{"formula": "YbCrMnBi2", "sg": "P3m1", "case": "+3% biaxial strain in the (0001) plane", "xc": "GGA-PBE", "a [Å]": 4.566, "lattice parameter c [Å]": 7.620, "density [g/cm3]": 8.423, "mean NN distance [Å]": 2.876, "shortest center-to-vertex distance in the Bi coordination polyhedron [Å]": 2.787, "longest Bi bond length in the first coordination shell [Å]": 2.854}
{"formula": "InTe-I", "case": "strained +6.75% in shear between [001] and [100]", "xc": "r²SCAN", "strain energy E_s [meV/atom]": 6.413, "shearing stress [GPa]": 0.907}
{"formula": "Zr4Mo5Fe3", "sg": "C2/m", "xc": "GGA-PBE", "shortest center-to-vertex distance in the Fe coordination polyhedron [Å]": 2.552, "longest Fe bond length in the first coordination shell [Å]": 2.639}
{"formula": "Mn2AuZn", "sg": "P4/mmm, no. 123", "case": "strained +2.25% in shear between [001] and [110]", "xc": "GGA-PBEsol", "near-Fermi-level density of states (DOS, window half-width ≈ 0.4 eV) [states/eV per atom]": 0.610, "largest local spin magnetic moment μ_spin [μB]": 3.488, "strain energy E_s [meV/atom]": 1.970, "shearing stress [GPa]": 1.953}
{"formula": "γ′-Fe4C", "sg": "Pm-3m, no. 221", "xc": "GGA-PBEsol", "net magnetization [Bohr magnetons per atom]": 1.59}
{"formula": "Cd2SeTe", "sg": "R3m, no. 160", "xc": "bond-order (force field)", "mean atomic volume [Å^3/atom]": 30.7}
{"formula": "In2Ga2P3As", "sg": "Pmm2, no. 25", "case": "-2% [100] uniaxial strain", "xc": "DFT-LDA", "computed lowest direct bandgap [eV]": 0.415}
{"formula": "Ti2GaAl", "sg": "Cmmm, no. 65", "case": "+1.5% uniaxial deformation along [010], cell otherwise fixed", "xc": "GGA-PBE", "softest optical mode frequency at q = 0 (negative if unstable) [cm⁻¹]": 128.7}